Simulation summary

## Hf3ZrCN3 [R3m], +0.5% uniaxial strain along [0001]
GGA-PBE results
lattice parameter a: 3.236 Å
lattice constant c: 31.91 Å
ρ$_{calc}$: 11.72 g cm⁻³
mean nearest-neighbor separation: 2.270 Å
shortest Zr nearest-neighbour distance: 2.306 Å
longest Zr–neighbour distance in the first coordination sphere: 2.361 Å

## ordered Sn$_{0.25}$Si$_{0.75}$ [No. 160]
GGA-PBEsol results
lattice parameter a: 4.034 Å
lattice constant c: 19.86 Å
ρ$_{calc}$: 3.612 g cm⁻³
mean nearest-neighbor separation: 2.411 Å
shortest Si nearest-neighbour distance: 2.341 Å
longest Si–neighbour distance in the first coordination sphere: 2.596 Å

## Y$_{2}$Se$_{2}$HI [No. 25]
PBE+D3(BJ) results
lattice parameter a: 3.775 Å
cell parameter along the b axis: 3.887 Å
lattice constant c: 9.525 Å
ρ$_{calc}$: 5.508 g cm⁻³
mean nearest-neighbor separation: 2.546 Å

## Ti$_{2}$Si$_{3}$C$_{5}$ [No. 160], +2.4% biaxial strain in the (0001) plane
r²SCAN results
lattice parameter a: 3.246 Å
lattice constant c: 38.92 Å
ρ$_{calc}$: 3.367 g cm⁻³
mean nearest-neighbor separation: 1.933 Å
shortest C nearest-neighbour distance: 1.856 Å
longest C–neighbour distance in the first coordination sphere: 2.088 Å

## VSnS$_{4}$ [No. 164], +0.5% uniaxial strain along [1-100]
PBE+D3(BJ) results
lattice parameter a: 3.488 Å
lattice constant c: 11.22 Å
ρ$_{calc}$: 4.196 g cm⁻³
mean nearest-neighbor separation: 2.471 Å
shortest V nearest-neighbour distance: 2.411 Å
longest V–neighbour distance in the first coordination sphere: 2.417 Å

## Pb3Ge3WO12 [R3], +2% biaxial strain in the (0001) plane
GGA-PBEsol results
lattice parameter a: 11.63 Å
lattice constant c: 8.520 Å
ρ$_{calc}$: 6.061 g cm⁻³
mean nearest-neighbor separation: 1.858 Å
shortest Pb nearest-neighbour distance: 2.362 Å
longest Pb–neighbour distance in the first coordination sphere: 2.435 Å

## RuCoNi$_{2}$Si$_{8}$ [No. 10], -2.4% biaxial strain in the (001) plane
GGA-PBE results
lattice parameter a: 6.590 Å
cell parameter along the b axis: 3.737 Å
lattice constant c: 6.890 Å
ρ$_{calc}$: 5.205 g cm⁻³
mean nearest-neighbor separation: 2.319 Å
shortest Ni nearest-neighbour distance: 2.328 Å

## PbBi [No. 12]
GGA-PBE results
lattice parameter a: 15.92 Å
cell parameter along the b axis: 4.749 Å
lattice constant c: 7.432 Å
ρ$_{calc}$: 9.874 g cm⁻³
mean nearest-neighbor separation: 3.194 Å
β (conventional cell): 94.71 degrees

## HfZr$_{5}$N$_{6}$ [No. 12]
r²SCAN results
lattice parameter a: 16.83 Å
cell parameter along the b axis: 3.231 Å
lattice constant c: 5.606 Å
ρ$_{calc}$: 8.305 g cm⁻³
mean nearest-neighbor separation: 2.269 Å
β (conventional cell): 109.5 degrees

## Bi$_{2}$Sb$_{2}$P$_{3}$I$_{3}$ [No. 8], -0.5% biaxial strain in the (001) plane
PBE+D3(BJ) results
lattice parameter a: 21.68 Å
cell parameter along the b axis: 3.870 Å
lattice constant c: 7.254 Å
ρ$_{calc}$: 6.231 g cm⁻³
mean nearest-neighbor separation: 2.717 Å
shortest Bi nearest-neighbour distance: 2.646 Å

## FePt$_{2}$Ni [No. 123]
GGA-PBE results
lattice parameter a: 2.720 Å
lattice constant c: 7.403 Å
ρ$_{calc}$: 15.30 g cm⁻³
mean nearest-neighbor separation: 2.668 Å
shortest Ni nearest-neighbour distance: 2.667 Å
longest Ni–neighbour distance in the first coordination sphere: 2.720 Å
experiment: a = 3.871, c = 3.635 Å (ferronickelplatinum), density 15.39 g/cm³ (ferronickelplatinum)

## WMoCu3Al3 [Pmm2]
GGA-PBE results
lattice parameter a: 3.700 Å
cell parameter along the b axis: 3.702 Å
lattice constant c: 8.228 Å
ρ$_{calc}$: 8.124 g cm⁻³
mean nearest-neighbor separation: 2.617 Å
shortest Al nearest-neighbour distance: 2.617 Å

## ordered Si$_{0.5}$Sn$_{0.5}$ [No. 8]
GGA-PBEsol results
lattice parameter a: 14.11 Å
cell parameter along the b axis: 4.209 Å
lattice constant c: 7.319 Å
ρ$_{calc}$: 4.553 g cm⁻³
mean nearest-neighbor separation: 2.512 Å
β (conventional cell): 99.84 degrees

## SrAl$_{2}$SnO$_{6}$ [No. 121]
r²SCAN results
lattice parameter a: 5.286 Å
lattice constant c: 7.387 Å
ρ$_{calc}$: 5.733 g cm⁻³
mean nearest-neighbor separation: 1.980 Å

## B$_{2}$NP [No. 164], at 1 GPa
rVV10 results
lattice parameter a: 2.633 Å
lattice constant c: 14.31 Å
ρ$_{calc}$: 2.576 g cm⁻³
mean nearest-neighbor separation: 1.663 Å
shortest N nearest-neighbour distance: 1.520 Å
longest N–neighbour distance in the first coordination sphere: 1.520 Å

## strontium zirconium trioxide (SrZrO$_{3}$) [No. 62], +1.5% biaxial strain in the (001) plane
GGA-PBEsol results
lattice parameter a: 5.903 Å
cell parameter along the b axis: 8.285 Å
lattice constant c: 5.687 Å
ρ$_{calc}$: 5.417 g cm⁻³
mean nearest-neighbor separation: 2.182 Å
shortest O nearest-neighbour distance: 2.095 Å
experiment: SrZrO3 (perovskite, Pnma): a = 4.101 Å (on the paper's own axes); unstrained SrZrO3 (Pnma): density 5.45 g/cm³

## SiGeN$_{2}$O [No. 9], +1% uniaxial strain along [100]
GGA-PBE results
lattice parameter a: 9.304 Å
cell parameter along the b axis: 5.668 Å
lattice constant c: 5.024 Å
ρ$_{calc}$: 3.629 g cm⁻³
mean nearest-neighbor separation: 1.710 Å
shortest Ge nearest-neighbour distance: 1.785 Å

## YRe$_{2}$SiC [No. 63]
GGA-PBE results
lattice parameter a: 3.946 Å
cell parameter along the b axis: 10.90 Å
lattice constant c: 7.280 Å
ρ$_{calc}$: 10.64 g cm⁻³
mean nearest-neighbor separation: 2.206 Å
shortest Y nearest-neighbour distance: 2.724 Å

## SnZnSi$_{2}$O$_{6}$ [No. 15]
r²SCAN results
lattice parameter a: 10.83 Å
cell parameter along the b axis: 9.612 Å
lattice constant c: 5.440 Å
ρ$_{calc}$: 4.200 g cm⁻³
mean nearest-neighbor separation: 1.707 Å
β (conventional cell): 110.1 degrees

## HfSn3Se8 [Pm-3m], at 8 GPa
GGA-PBEsol results
lattice parameter a: 6.454 Å
ρ$_{calc}$: 7.205 g cm⁻³
mean nearest-neighbor separation: 2.727 Å
shortest Hf nearest-neighbour distance: 2.692 Å
longest Hf–neighbour distance in the first coordination sphere: 2.692 Å
volume strain ε$_{V}$: -10.06 %

## Li$_{4}$Ti$_{3}$Cr$_{2}$O$_{12}$ [No. 2]
PBE+U results
lattice parameter a: 5.055 Å
cell parameter along the b axis: 5.091 Å
lattice constant c: 9.447 Å

## In3PAsSb [Cm], +0.75% biaxial strain in the (001) plane
GGA-PBE results
lattice parameter a: 14.79 Å
cell parameter along the b axis: 4.457 Å
lattice constant c: 6.220 Å
ρ$_{calc}$: 5.126 g cm⁻³
mean nearest-neighbor separation: 2.657 Å
shortest As nearest-neighbour distance: 2.684 Å

## MnFe$_{6}$Pt$_{2}$Pd [No. 99], +1% uniaxial strain along [001]
GGA-PBEsol results
lattice parameter a: 2.695 Å
lattice constant c: 16.99 Å
ρ$_{calc}$: 11.94 g cm⁻³
mean nearest-neighbor separation: 2.527 Å
shortest Mn nearest-neighbour distance: 2.396 Å
longest Mn–neighbour distance in the first coordination sphere: 2.403 Å

## KB$_{2}$C$_{6}$ [No. 38]
GGA-PBE results
remark: doubtful
lattice parameter a: 5.468 Å
mean bond length between the K site and its 12 nearest neighbours: 3.127 Å